DFT results

* Ca$_{2}$La$_{2}$TeSe$_{3}$ [R-3m, No. 166]: r2SCAN+rVV10, for the best-conducting or the mean polarisation ħω_p of the lowest plasmon (most conductive polarisation or polarisation average) 1.52 eV